Simulation summary

HSE06 ΔSCF on r2SCAN geometries predicts that an In atom (with a share of the trapped electrons; neighbours O at 2.14, 2.18, 2.19 and 2.19 Å; nearest metal Ga at 2.64 Å; 2.55 Å from the defect) at an O vacancy holding one H (charge -1; as H on metal; the missing O was bonded to 1 In, 1 Ga and 2 Zn; nearest metals Zn at 1.7 Å, Ga at 2.0 Å, Zn at 2.3 Å, In at 2.5 Å and Zn at 3.2 Å) in low-density non-crystalline InGaZnO₄ (mass density 4.75 g/cm³) (remark: not checked against measurements; a learned potential made the glass; it may ionize in a larger cell; metals trap two of the electrons, and in HSE06 such forms are almost never as stable as charge +1; without the cell's charged background, about 0.2 eV higher per unit of positive charge) has an In 3d core-level shift (CLS) from the mean In binding energy in the pristine film of -1.18 eV.
r²SCAN predicts that Hf on Si's site next to interstitial O in alpha-quartz SiO2 (P3221) (charge -2, atom: Si with 5 O at 1.68 to 1.75 Å, 1.4 Å from the defect) has a ground-state Bader charge of Si of 3.23 e and a Δq_Bader(Si) relative to the pristine bulk of 0.00 e.